Computed values

Compound  Space group  Case  Functional  Remark  Mean electron effective mass [m_e]
ScGa3Al4N8  No. 8  -  GGA-PBEsol  -  0.26
KLaZr2O6  No. 25  -  GGA-PBEsol  doubtful  0.68
hexagonal InGaO3  P63/mmc  +3% uniaxial strain along [0001], other dimensions held  DFT-LDA  -  0.18
SnGe3SSe3  No. 6  -  DFT-LDA  -  0.37
W2Mo2S5Se3  No. 6  -2.4% [100] uniaxial strain  PBE+D3(BJ)  -  0.69
monoclinic GaAlO3  No. 12  -3% (001) biaxial strain, out-of-plane dimension fixed  GGA-PBEsol  -  0.33
Ba2OTe  No. 156  -  GGA-PBE  -  0.35
Sc2AlBN4  No. 6  -  MS2  -  0.49
alpha-BiB3O6  C2  +0.75% biaxial strain in the (100) plane  mBJ  -  1.24
BaPbHf2O6  No. 123  applied [100]–[001] shear of +3.6%  r2SCAN meta-GGA  -  0.83
TiRuO3  No. 161  at 2.5 GPa  r2SCAN meta-GGA  -  1.39
CaBaZr2O6  No. 123  -  r2SCAN meta-GGA  -  0.52
Rb4Si2GeCS2  No. 8  -  GGA-PBE  doubtful  0.26
Pb2TiSnO6  No. 123  at the lattice parameters of Ca2TiSnO6  GGA-PBE  doubtful  0.69
SnSiO4  No. 3  -  vdW-DF-cx  -  0.64
CdSn3O4  P4mm  -  PBE+D3(BJ)  -  0.93